Calculated properties

triclinic RbZn2(HPO4)(PO4) in P-1, (010) slab, O-terminated, with ZnO beneath by r2SCAN meta-GGA => O surface-atom displacement along the outward normal, referenced to the slab center 0.04 angstrom
cubic V6MnGa(110) surface in Pm-3, terminated by a half layer of V, with 2 V and MnGa beneath by r2SCAN meta-GGA => V surface-atom displacement along the outward normal, referenced to the slab center -0.20 angstrom